Au2HgSiSTe2Se [Cm, No. 8] by PBEsol → theoretical density 7.822 g cm⁻³, mean nearest-neighbour distance 2.395 angstrom, a 8.888 angstrom, lattice parameter b 8.502 angstrom, unit-cell edge length c 7.069 angstrom, β (conventional cell) 128.2 degrees
ordered Ba0.5Ca0.5Al2Se2Te2 [C222, No. 21] by HSE06 → theoretical density 4.266 g cm⁻³, mean nearest-neighbour distance 2.597 angstrom, a 6.505 angstrom, lattice parameter b 11.58 angstrom, unit-cell edge length c 11.49 angstrom, mean separation ⟨d⟩ between barium and its 8 closest neighbors 3.520 angstrom
ordered Mg0.5Hg4.5BeS3Te3 [Cm, No. 8] by r²SCAN → theoretical density 6.897 g cm⁻³, mean nearest-neighbour distance 2.488 angstrom, a 7.459 angstrom, lattice parameter b 12.91 angstrom, unit-cell edge length c 14.24 angstrom, β (conventional cell) 100.0 degrees
Ba2Ru2AsPF2 [Imma, No. 74] by r²SCAN → theoretical density 6.426 g cm⁻³, mean nearest-neighbour distance 2.484 angstrom, a 5.861 angstrom, lattice parameter b 5.876 angstrom, unit-cell edge length c 18.63 angstrom, mean separation ⟨d⟩ between phosphorus and its 4 closest neighbors 2.322 angstrom
ordered Ba0.25Ca0.75MgPH [I4mm, No. 107] by HSE06 → theoretical density 2.685 g cm⁻³, mean nearest-neighbour distance 2.464 angstrom, a 5.865 angstrom, unit-cell edge length c 17.36 angstrom, mean separation ⟨d⟩ between barium and its 4 closest neighbors 2.606 angstrom, mean separation ⟨d⟩ between calcium and its 4 closest neighbors 2.352 angstrom
TaTiCo3Ru3 [Pm, No. 6] by r²SCAN → theoretical density 11.37 g cm⁻³, mean nearest-neighbour distance 2.565 angstrom, a 4.619 angstrom, lattice parameter b 4.229 angstrom, unit-cell edge length c 5.300 angstrom, β (conventional cell) 90.92 degrees
Zn5CdS5Se [P2, No. 3] by HSE06 → theoretical density 4.403 g cm⁻³, mean nearest-neighbour distance 2.378 angstrom, a 5.549 angstrom, lattice parameter b 5.548 angstrom, unit-cell edge length c 8.761 angstrom, β (conventional cell) 108.4 degrees
ordered Ba0.5Sr0.5Au3Ga2 [P6/mmm, No. 191] by r²SCAN → theoretical density 11.03 g cm⁻³, mean nearest-neighbour distance 2.800 angstrom